First-principles data

formula & symmetry & system & method & remark & result \\
\hline
pristine amorphous Al2O3 & - & MoCl5 adsorbed on a full inhibitor layer of (dimethylamino)trimethylsilane (bound by SiMe3(NMe2) → SiC4H12N* + CH3*; 0.9 per nm²), A = 1.11 nm² per cell & transition-state theory on r2SCAN+rVV10 & not checked against measurements; one patch of a glass that a learned potential made; with estimated vibrations & activation energy for molecular desorption from the Arrhenius equation at 400 °C 1.25 eV; lg(A/s⁻¹) for desorption of the undissociated molecule, T = 400 °C 18.0; log10(k_des/s⁻¹) for molecular desorption at 250 °C 5.9; log10(k_des/s⁻¹) for molecular desorption at 400 °C 8.6; log10(k_des/s⁻¹) for molecular desorption at 550 °C 10.3 \\
RuAl & Pm-3m & in tension along [111], other stresses relaxed & r²SCAN & run without spin, though a magnetic state lies lower at the highest stress & strain energy at 1% tensile strain 1.3 meV/atom; strain energy at 2.5% tensile strain 7.9 meV/atom; strain energy at 5% tensile strain 29.0 meV/atom; strain energy at 7.5% tensile strain 60.2 meV/atom; strain energy at 10% tensile strain 98.7 meV/atom; strain energy at 12.5% tensile strain 141.8 meV/atom \\
bare Rh(111) & - & reaction NMe2* → MeN=CH2* + H* (ligand's decomposition on a metal; following HNMe2 → NMe2* + H), 0.99 nm² cell & r2SCAN+rVV10 & r2SCAN+rVV10's magnetism here may be an artefact & Ea 0.46 eV; reverse activation energy 0.77 eV \\
amorphous mixed oxide of indium, gallium and zinc in the atomic proportions 3:1:2 & - & O atom (neighbours Ga at 1.85 Å (which has 4 O), Zn at 2.06 Å (4 O), In at 2.08 Å (5 O)), defect-free, melt-quenched sample 6 & LAK ΔSCF on r2SCAN geometries & not checked against measurements; a learned potential made the glass & O 1s BE shift vs. mean O BE of the defect-free film 0.33 eV \\